First-principles data

Fe4Sb2O9 (space group Pbam, #55)
functional: r²SCAN+U
ρ: 5.03 g/cm³
formation energy with respect to competing phases: 12 meV per atom

Co4Si7P (space group P-43m)
functional: GGA-PBEsol
electron-phonon resistivity at room temperature along the direction of highest conductivity: 10.69 μΩ-cm
maximum-to-minimum directional resistivity ratio: 1.00
phonon-limited electrical resistivity at 77 K from the Ziman formula: 1.01 μΩ-cm
temperature coefficient of resistivity (TCR) due to electron-phonon scattering at room temperature: 0.412 % per K
Drude relaxation time at room temperature: 15.1 fs
ħω_p (PBEsol): 5.50 eV